DFT-r2SCAN gives ordered BaGe0.5Si1.5 in Fmmm a closest Si–Si contact distance of 2.38 angstrom, a shortest Ge–Si bond length of 2.48 angstrom and a shortest Ba–Si bond length of 3.43 angstrom.
DFT-HSE06 gives RbTlCl2 in P4/mmm a calculated direct gap E_g^dir of 3.60 eV, a calculated energy gap including spin-orbit interaction of 2.69 eV and a calculated lowest direct energy gap with spin–orbit effects of 3.28 eV.
DFT-r2SCAN predicts that La2Pd3InSn4 in P-4m2 has a Sn 5p PDOS per atom integrated over occupied states of 2.7 and a DOS-weighted average of E − E_F over occupied Sn 5p states of -3.03 eV.
r2SCAN+U gives Rb3Mn2SnF9 in P-3m1 a formation energy from the elements of -2.9 eV atom⁻¹.
DFT-r2SCAN gives ordered Mg1.5Zn1.5Al4 in Immm a Zn 3d partial density of states at the Fermi level per eV per Zn atom of 0.012 and an Al 3p partial density of states at the Fermi level per eV per Al atom of 0.28.
DFT-r2SCAN gives LaPd in Pnma a formation energy from the elements of -0.8 eV atom⁻¹. When LaPd (Cmcm) is measured, the formation enthalpy is -150 kJ/mol (298 K, high temperature calorimetry).
DFT-r2SCAN gives W2Fe5AlB2 in P4/mbm a mean atoms-in-molecules (AIM) charge on W of 0.76 e, a mean atoms-in-molecules (AIM) charge on Fe of -0.46 e, a mean atoms-in-molecules (AIM) charge on Al of 2.00 e and a mean atoms-in-molecules (AIM) charge on B of -0.61 e.
DFT-r2SCAN gives FrK2PdF5 in P4/mbm a calculated direct gap E_g^dir of 2.75 eV, a calculated energy gap including spin-orbit interaction of 2.62 eV and a calculated lowest direct energy gap with spin–orbit effects of 2.62 eV.
DFT-r2SCAN gives CaSnB2S6 in R-3 a C11 of 116 GPa, a C12 of 42.5 GPa, a C13 of 36.5 GPa, a C33 of 63.2 GPa, a C44 of 22.6 GPa and a C14 of 5.0 GPa.
r2SCAN+rVV10 predicts that Y4SiSbTe2 in P2/m has a CIELAB lightness L* of 67, a CIELAB red-green coordinate a* of -1, a color parameter b* of 6 and a CIELAB chroma of 6.
r2SCAN+rVV10 predicts that Th6IrCl15 in Im-3m has an energy spacing of the two uppermost valence bands of 0.00 eV.
DFT-r2SCAN gives Dy2CoGe2 in C2/m a Dy 5d PDOS per atom integrated over occupied states of 2.2, a DOS-weighted average of E − E_F over occupied Dy 5d states of -2.41 eV, a Co 3d PDOS per atom integrated over occupied states of 7.9, a DOS-weighted average of E − E_F over occupied Co 3d states of -1.91 eV, a Ge 4s PDOS per atom integrated over occupied states of 1.3 and a DOS-weighted average of E − E_F over occupied Ge 4s states of -8.91 eV.